Simulation summary

Within r2SCAN+rVV10, an unsupported (011) nanosheet comprising 8 cationic layers of m-ZrO$_{2}$ (P21/c) (with 3 × (O replaced by 2 F) on each face per 38 Å² cell) (remark: not checked against measurements; the k-mesh can miss a band edge) is found to have an average bulk-based EA of the two surfaces of 5.50 eV.

Within one-shot HSE06 on r2SCAN+rVV10 orbitals and geometries, a vacuum-separated HfO$_{2}$ (010) slab containing 6 cation planes and constructed from the non-centrosymmetric orthorhombic structure (space group Pca2_1) (polar axis c, with 1 NH3 taken up on each face per 26 Å² cell) (remark: not checked against measurements; sensitive to the arrangement of H; the k-mesh can miss a band edge) is found to have an average bulk-based EA of the two surfaces of 0.27 eV.

Within one-shot HSE06 on r2SCAN+rVV10 orbitals and geometries, a free-standing (011) film of 8 cation layers cut from monoclinic (P21/c) Hf0.5Zr0.5O2 (Hf and Zr in alternate planes, with 1 × (O replaced by NH) on each face per 38 Å² cell) (remark: not checked against measurements; sensitive to the arrangement of H; the k-mesh can miss a band edge) is found to have a depth of the bulk conduction band minimum below the higher of the two surface vacuum levels of 1.66 eV and an electron affinity χ of the lower-E$_{vac}$ face, referenced to the bulk conduction band minimum of 1.62 eV.